Within rVV10, Mn2SnS6 [C2/m] (remark: without LO-TO splitting) is found to have a highest phonon wavenumber at q = 0 (without LO–TO splitting) of 335 cm^-1.
Within PBEsol, a Cd-for-Al substitution (CdAl) in NiAs-type aluminium arsenide [P63/mmc] (1 of 24 replaced) is found to have an energy of substitution of 1.09 eV.
An Au-for-Rh substitution (AuRh) in MnRh2Sc [Fm-3m] (1 of 16 replaced) was studied in HSEsol, where its near-Fermi-level density of states (DOS, window half-width ≈ 0.4 eV) equals 0.263 states/eV per atom, its spin polarization ratio near the Fermi energy equals -13.35 % and its max. atomic spin moment ms equals 4.315 Bohr magnetons.
A Zr-for-Nb substitution (ZrNb) (8-fold site) in CrMo3Nb4 [P4/mmm] (1 of 16 replaced) was studied in r2SCAN, where its energy of substitution equals 0.57 eV.
A neutral Al vacancy (site 1 of 3) in CaAl3Ge [P1] (25-atom cell) was studied in HSE06, where its near-Fermi-level density of states (DOS, window half-width ≈ 0.4 eV) equals 0.338 states/eV per atom.
ordered Ag2GeS2Te0.5Se0.5 [Cm] was studied in LAK (remark: doubtful: it includes the strain energy of another functional's geometry), where its mixing energy relative to Ag2GeS2Se and Ag2GeS2Te in the Cmc21 structure equals 3.200 meV per atom.
Ca4GeTe5 [I4/mmm] was studied in r2SCAN, where its median optical excitation energy equals 3.699 eV.
A Co-for-Ge substitution (CoGe) in orthorhombic magnesium germanium nitride (1 of 8 replaced) was studied in r2SCAN, where its theoretical electronic gap between occupied and empty levels equals 0.795 eV.
The (10-11) surface of Hf6Zn7 [R-3m] (4.4 Å film) was studied in vdW-DF3-opt2 (remark: doubtful: it includes the strain energy of another functional's geometry), where its E_surf equals 1.93 J m⁻².
Within MACE-MPA-0 (machine-learned potential), Zr3Pd2NiAl3 [P-62m] (remark: doubtful: it relaxed to a cell whose proportions differ from the given one's by over 8%) is found to have a Hill shear modulus of 37.89 GPa, an E_VRH of 103.3 GPa, a stiffness matrix element C11 of 174.9 GPa, a stiffness matrix element C12 of 92.71 GPa, a stiffness matrix element C13 of 115.7 GPa and a stiffness matrix element C33 of 134.0 GPa.
ordered Sr2SnSb1.5P0.5 [Cm] was studied in PET-OMat-S (machine-learned potential), where its K0 equals 30 GPa.
A neutral La-on-Au antisite (site 1 of 3) in La2Au4GaSi3 [P-4m2] (30-atom cell) was studied in TM, where its near-Fermi-level density of states (DOS, window half-width ≈ 0.4 eV) equals 0.379 states/eV per atom.
Within r2SCAN, a neutral Ar interstitial (Ar_{i}) in IrMgNi2O6 [R3] (cell size N_atoms = 40) (remark: doubtful) is found to have a largest host-atom relaxation distance of 0.491 Å.
Within PBEsol, a (0001)-oriented slab of NiPd3 (ca. 9 Å thick, outermost palladium exchanged for cobalt) is found to have a work function Φ of 4.93 eV.
Within PBEsol, a (001)-oriented slab of BiTiZn (film thickness ca. 14 Å, Miller indices {001} in the underlying tetragonal lattice, Sb substitution at the outermost Bi positions) is found to have a work function Φ of 4.43 eV.
AgSTeY [C2/m] was studied in PBEsol, where its cell volume per atom equals 24.7 Å³/atom.
A neutral vacancy on the P sublattice (VP) (site 1 of 4) in ordered AlP0.75As0.25 [Amm2] (pure-element reservoirs, 32-atom supercell) was studied in OFR2, where its E_form equals 4.24 eV.
caesium tellurite [P3] was studied in r2SCAN, where its cell parameter a equals 6.800 Å and its cell parameter along the c axis equals 7.984 Å.
A neutral vacancy on the Zr sublattice (VZr) (site 1 of 2) in ordered Hf0.6Zr0.4N [Cm] (pure-element reservoirs, 30-atom supercell) was studied in optB86b-vdW (remark: doubtful: it includes the strain energy of another functional's geometry), where its E_form equals 3.42 eV.
InNa4Rh3Se8 [R-3m] was studied in rev-vdW-DF2, where its me* equals 0.30 mₑ.
A neutral As vacancy in Al4AsSb3 [I-42m] (32-atom cell, from the pure elements) was studied in HSE06 (remark: doubtful: it includes the strain energy of another functional's geometry), where its E_form equals 4.33 eV.
Within PBEsol+SOC, MnCo3Al4 [P4/mmm] is found to have a near-Fermi-level density of states (DOS, window half-width ≈ 0.2 eV) of 0.488 states/eV per atom, a max. atomic spin moment ms of 1.935 Bohr magnetons and a max. abs. orbital moment on a single atom of 0.018 Bohr magnetons.
Al2InPSb2 [P3m1] was studied in r2SCAN, where its formation energy per atom equals -0.26 eV atom⁻¹.
Within PBEsol, MgHf2Ni9 [P4/mmm] is found to have a near-Fermi-level density of states (DOS, window half-width ≈ 0.4 eV) of 0.873 states/eV per atom, a spin polarization ratio near the Fermi energy of -20.08 % and a max. atomic spin moment ms of 0.356 Bohr magnetons.